Calculated properties

Within LAK on r2SCAN geometries, a Ga atom (neighbours O at 1.79, 1.87 and 1.96 Å; nearest metal Zn at 2.92 Å; 3.05 Å from the defect) with the most spin in its sphere at an O vacancy holding one H (charge 0; as H on metal; the missing O was bonded to 3 In and 1 Zn; nearest metals Zn at 1.8 Å, In at 2.2 Å, In at 2.4 Å, In at 2.6 Å and Zn at 3.0 Å) in amorphous InGaZnO4 (a-InGaZnO4) (remark: not checked against measurements; a learned potential made the glass; it may ionize in a larger cell; the isotropic part lacks core polarization; this form is never the stable one in HSE06) is found to have an a_iso for ⁶⁹Ga of 2742 MHz, a principal hyperfine parameter Aii(⁶⁹Ga), smallest by absolute value of 2665 MHz, a principal ⁶⁹Ga HFCC (middle in magnitude) of 2666 MHz and a largest-magnitude principal value of the ⁶⁹Ga hyperfine tensor of 2894 MHz.